With r²SCAN, we obtain for an extra Rh atom in amorphous Ge2As3Se5 (charge -1, mean over cells' lowest sites) (remark: this method missed its lab check; a learned potential made the glass; the guest binds to a flaw of the glass in some cells) a shortest interatomic distance from Rh of 2.41 Å.
With r²SCAN, we obtain for an Rh atom dissolved interstitially in amorphous MgSiO<sub>3</sub> (for q = +2, averaged over cells with only the lowest-energy site of each counted) (remark: this method missed its lab check; a learned potential made the glass) a shortest interatomic distance from Rh of 2.09 Å.